C13H9NO3 (P-1, No. 2) / r2SCAN+rVV10 / avg. Bader vol. (C) 10.0 Å³ / avg. Bader vol. (H) 6.0 Å³ / avg. Bader vol. (O) 17.3 Å³ / avg. Bader vol. (N) 10.7 Å³
TbNiGe3 (Cmmm, No. 65) / DFT (r2SCAN) / avg. Bader vol. (Tb) 17.0 Å³ / avg. Bader vol. (Ni) 14.0 Å³ / avg. Bader vol. (Ge) 19.4 Å³
FeCo5Ge3 (P63/mcm) / DFT (r2SCAN) / avg. Bader vol. (Fe) 10.4 Å³ / avg. Bader vol. (Co) 11.0 Å³ / avg. Bader vol. (Ge) 13.2 Å³
Zr2Pt9Al (P4/mmm, No. 123) / DFT (r2SCAN) / avg. Bader vol. (Zr) 11.3 Å³ / avg. Bader vol. (Pt) 17.9 Å³ / avg. Bader vol. (Al) 5.7 Å³
CrRu3 (Pmm2, No. 25) / DFT (r2SCAN) / avg. Bader vol. (Cr) 9.8 Å³ / avg. Bader vol. (Ru) 14.5 Å³
K3ReH6 (Fm-3m) / DFT (r2SCAN) / avg. Bader vol. (K) 21.6 Å³ / avg. Bader vol. (Re) 20.4 Å³ / avg. Bader vol. (H) 11.8 Å³
ZrTiN2 (P4/mmm) / DFT (r2SCAN) / avg. Bader vol. (Zr) 10.6 Å³ / avg. Bader vol. (Ti) 8.6 Å³ / avg. Bader vol. (N) 12.2 Å³
Ni3Rh2Ga8 (Cmmm, No. 65) / DFT (r2SCAN) / avg. Bader vol. (Ni) 13.3 Å³ / avg. Bader vol. (Rh) 19.2 Å³ / avg. Bader vol. (Ga) 14.1 Å³
TlSrCuCl4 (P2_1/m, No. 11) / r2SCAN+rVV10 / avg. Bader vol. (Tl) 30.8 Å³ / avg. Bader vol. (Sr) 18.4 Å³ / avg. Bader vol. (Cu) 13.7 Å³ / avg. Bader vol. (Cl) 29.3 Å³
LaPdZn (P6_3/mmc, No. 194) / DFT (r2SCAN) / avg. Bader vol. (La) 22.7 Å³ / avg. Bader vol. (Pd) 26.1 Å³ / avg. Bader vol. (Zn) 18.8 Å³
C16H28Mg3N2O24 (P-1, No. 2) / r2SCAN+rVV10 / avg. Bader vol. (N) 13.2 Å³ / avg. Bader vol. (H) 2.2 Å³ / avg. Bader vol. (Mg) 4.6 Å³ / avg. Bader vol. (C) 8.0 Å³ / avg. Bader vol. (O) 16.8 Å³
Cs6CrAs4 (P6_3mc, No. 186) / r2SCAN+rVV10 / avg. Bader vol. (Cs) 40.2 Å³ / avg. Bader vol. (Cr) 12.8 Å³ / avg. Bader vol. (As) 42.1 Å³
K2SbF5 (Cmcm) / DFT (r2SCAN) / avg. Bader vol. (K) 19.3 Å³ / avg. Bader vol. (Sb) 18.8 Å³ / avg. Bader vol. (F) 15.6 Å³
Mn6Si2B (P-62m, No. 189) / DFT (r2SCAN) / avg. Bader vol. (Mn) 11.1 Å³ / avg. Bader vol. (Si) 15.2 Å³ / avg. Bader vol. (B) 10.4 Å³
Sr2Pd3InSn4 (P-4m2) / DFT (r2SCAN) / avg. Bader vol. (Sr) 20.0 Å³ / avg. Bader vol. (Pd) 24.8 Å³ / avg. Bader vol. (In) 24.0 Å³ / avg. Bader vol. (Sn) 26.0 Å³
La2Mg3Zn2 (C2/m, No. 12) / DFT (r2SCAN) / avg. Bader vol. (La) 27.7 Å³ / avg. Bader vol. (Mg) 17.8 Å³ / avg. Bader vol. (Zn) 34.5 Å³
Ca2MgO3 (Immm) / DFT (r2SCAN) / avg. Bader vol. (Ca) 11.1 Å³ / avg. Bader vol. (Mg) 5.2 Å³ / avg. Bader vol. (O) 15.6 Å³
K3BS3O12 (Ibca, No. 73) / DFT (r2SCAN) / avg. Bader vol. (K) 20.3 Å³ / avg. Bader vol. (B) 1.1 Å³ / avg. Bader vol. (S) 3.7 Å³ / avg. Bader vol. (O) 16.9 Å³
La2Ag5Zn5 (Pmmm) / DFT (r2SCAN) / avg. Bader vol. (La) 23.3 Å³ / avg. Bader vol. (Ag) 20.2 Å³ / avg. Bader vol. (Zn) 17.3 Å³
MoTe2 (P63mc) / r2SCAN+rVV10 / avg. Bader vol. (Mo) 16.1 Å³ / avg. Bader vol. (Te) 31.0 Å³
Bi3Te4 (R-3m, No. 166) / r2SCAN+rVV10 / avg. Bader vol. (Bi) 28.9 Å³ / avg. Bader vol. (Te) 38.6 Å³
LaZrSb (I4/mmm) / r2SCAN+rVV10 / avg. Bader vol. (La) 26.8 Å³ / avg. Bader vol. (Zr) 21.0 Å³ / avg. Bader vol. (Sb) 36.0 Å³
distrontium iridium tetroxide (I4/mmm, No. 139) / DFT (r2SCAN) / avg. Bader vol. (Sr) 16.4 Å³ / avg. Bader vol. (Ir) 11.4 Å³ / avg. Bader vol. (O) 13.2 Å³
CoPdO4 (P2_1/c, No. 14) / r2SCAN+U / avg. Bader vol. (Co) 6.9 Å³ / avg. Bader vol. (Pd) 10.4 Å³ / avg. Bader vol. (O) 9.9 Å³
GaZr4N3 (P6_3/mmc, No. 194) / DFT (r2SCAN) / avg. Bader vol. (Ga) 23.4 Å³ / avg. Bader vol. (Zr) 12.9 Å³ / avg. Bader vol. (N) 12.5 Å³
C12H30IN6NaO6 (R-3, No. 148) / r2SCAN+rVV10 / avg. Bader vol. (Na) 8.5 Å³ / avg. Bader vol. (C) 6.1 Å³ / avg. Bader vol. (O) 16.1 Å³ / avg. Bader vol. (N) 14.4 Å³ / avg. Bader vol. (H) 4.8 Å³ / avg. Bader vol. (I) 52.8 Å³
Co5Ni3Al18 (Cm, No. 8) / DFT (r2SCAN) / avg. Bader vol. (Co) 27.6 Å³ / avg. Bader vol. (Ni) 22.9 Å³ / avg. Bader vol. (Al) 8.1 Å³
Tl3La2NpTe6 (C2/m, No. 12) / r2SCAN+rVV10 / avg. Bader vol. (Tl) 32.8 Å³ / avg. Bader vol. (La) 23.8 Å³ / avg. Bader vol. (Np) 24.3 Å³ / avg. Bader vol. (Te) 45.2 Å³
Ca3Ta2O8 (I4_1/a, No. 88) / DFT (r2SCAN) / avg. Bader vol. (Ca) 11.9 Å³ / avg. Bader vol. (Ta) 9.4 Å³ / avg. Bader vol. (O) 14.5 Å³
Mn2Rh (Cmcm) / DFT (r2SCAN) / avg. Bader vol. (Mn) 11.9 Å³ / avg. Bader vol. (Rh) 18.1 Å³
Ca3Cu4Al4 (I-43m) / DFT (r2SCAN) / avg. Bader vol. (Ca) 15.4 Å³ / avg. Bader vol. (Cu) 30.2 Å³ / avg. Bader vol. (Al) 13.1 Å³
Cs2ReI4Cl2 (C2/m, No. 12) / r2SCAN+rVV10 / avg. Bader vol. (Cs) 37.8 Å³ / avg. Bader vol. (Re) 16.0 Å³ / avg. Bader vol. (I) 46.0 Å³ / avg. Bader vol. (Cl) 32.4 Å³